Computed values

Q: What does r2SCAN give for Au₆GaZn₈ [R3̄]?
A: The nearest neighbours (Au–Zn) is 2.55 Å and the nearest neighbours (Au–Ga) is 2.64 Å.

Q: What does r2SCAN give for hexagonal perovskite H₃MgRb?
A: The electron density of states mass is 0.40 m_e, the effective density of conduction states at 300 K is 6.4e+18 per cm³, the distance to the next conduction band is 0.51 eV, the hole mass is 0.96 m_e, the hole density of states mass is 2.2 m_e and the effective density of valence states at 300 K is 8e+19 per cm³.

Task: estimate the r²SCAN+rVV10 result for As₂Cs₃S₄ [C2/c].
Answer: electrons per atom (filled shells, Cs 5p) 6.0, band centre from the Fermi level (filled shells, Cs 5p) -8.41 eV, electrons per atom (filled shells, As 4s) 1.7, band centre from the Fermi level (filled shells, As 4s) -11.06 eV, electrons per atom (filled shells, As 4p) 3.0 and electrons per atom (filled shells, S 3p) 4.8

Task: estimate the HSE06 result for H₃O₈RbS₂ [P2₁/c].
Answer: theoretical band gap 7.73 eV

Q: What does r2SCAN give for CuMg₃Ru₂Sn₃ [P6̄2m]?
A: The reflectance (450 nm) is 45 %, the reflectance (550 nm) is 43 %, the reflectance (633 nm) is 46 % and the reflectance (650 nm) is 47 %.

Task: estimate the r²SCAN+rVV10 result for Br₇KSr₃ [Cmcm].
Answer: distance to the next valence band 0.00 eV

Task: estimate the r2SCAN result for CNi₆Sc₂ [P4/mmm].
Answer: reflectance (450 nm) 46 %, reflectance (550 nm) 54 %, reflectance (633 nm) 59 % and reflectance (650 nm) 60 %

Task: estimate the r2SCAN result for Mo₃Nb₂V [P4/mmm].
Answer: unscreened plasma energy of free electrons 7.69 eV, least unscreened plasma energy over polarisations 7.01 eV, lowest plasmon 11.23 eV, plasmonic quality −ε1/ε2 at 633 nm 0.05, sunlight absorbed by an opaque piece 32 % and daylight through a 10 nm film 16 %

Task: estimate the r2SCAN result for Au₃BaSn [I4mm].
Answer: states at the Fermi level per eV per atom of its element (Ba 5d) 0.56, states at the Fermi level per eV per atom of its element (Au 5d) 0.11, states at the Fermi level per eV per atom of its element (Sn 5s) 0.096 and states at the Fermi level per eV per atom of its element (Sn 5p) 0.82

Q: What does HSE06 give for C₂₀H₂₆N₄NiO₈ [P1̄]?
A: The theoretical band gap is 3.48 eV.

Q: What does r2SCAN give for BNi₆SiY₂ [R3̄m]?
A: The interband ε2 (3 eV) is 9.7 and the interband ε2 (5 eV) is 7.4.

Q: What does r2SCAN give for AuMg₁₁Sr [C2/m]?
A: The resistivity times mean free path along worst axis is 16.3 ×10⁻¹⁶ Ω m².

Q: What does r2SCAN give for CrO₄Tl₂ [Pnma]?
A: The elastic constant (C11) is 45.0 GPa, the elastic constant (C12) is 18.0 GPa, the elastic constant (C13) is 15.1 GPa, the elastic constant (C22) is 45.7 GPa, the elastic constant (C23) is 25.6 GPa and the elastic constant (C33) is 32.6 GPa.

Q: What does r2SCAN give for Hf3Zr3FeSn2 [P-62m]?
A: The sizes of spin moments (with spin-orbit coupling, Fe) is 1.64 μB and the net spin moment (with spin-orbit coupling) is 1.07 μB per formula unit.

Task: estimate the r2SCAN result for CaLa₆Y [P4/mmm].
Answer: shear modulus 18.1 GPa, Young's modulus 43.3 GPa, Poisson ratio 0.20, density 5.14 g/cm³, hydrostatic bulk modulus 24.1 GPa and universal anisotropy index 0.76

Q: What does r²SCAN+U give for Cu₂O₆OsZn [C2/c]?
A: The theoretical band gap is 0.20 eV.